{"formula": "Ge adatom defect in free-standing monolayer MoSe2 (2H phase)", "xc": "rev-vdW-DF2", "remark": "such values missed their lab check", "transition level ε(0/-) measured from the VBM [eV]": 1.73, "transition level ε(0/-) measured down from the CBM [eV]": -0.23, "position of the 0/-1 defect transition level relative to E_vac [eV]": -3.81}
{"formula": "O interstitial in amorphous In-Ga-Zn-O (In:Ga:Zn = 4:2:3)", "case": "where, in charge state 0, a peroxide bond joins an O lying 1.91 Å from Zn and 2.18 Å from In to an O lying 2.22, 2.28 and 2.31 Å from three In atoms", "xc": "HSE06", "remark": "a learned potential made the glass; not checked against measurements, and a related check on crystals missed; a single hole may be bound too weakly; one site in one model; a lower form of another sort isn't counted", "effective electron correlation energy (U) [eV]": -0.66}
{"formula": "GaN (gallium mononitride)", "case": "N_i–Sc_Ga pair, charge state -1, C1 symmetry", "xc": "HSE06 at r²SCAN's lattice", "remark": "the structure may be metastable in r2SCAN", "bond length r(N–N) in the defect center [Å]": 1.437}
{"formula": "amorphous indium gallium oxide with an atomic In:Ga ratio of 1:5", "case": "O atom (bonded to 3 Ga at 1.85 to 1.97 Å), quenched sample no. 5, free of defects", "xc": "r²SCAN with semicore states", "remark": "such values missed their lab check; a learned potential made the glass; the sign means little, as η is near 1", "C_Q(¹⁷O) [MHz]": -4.59}